First-principles data

With PBEsol, we obtain for Ta₃In₅ (space group Im-3m) (remark: doubtful: the cell and its end members may not have kept one structure) an energy of mixing from Ta and In in the Im-3m structure of 388.7 meV/atom.

With PBE, we obtain for TaIn₃ (space group Fm-3m) (remark: doubtful: the cell and its end members may not have kept one structure) an energy of mixing from Ta and In in the Im-3m structure of 666.4 meV/atom.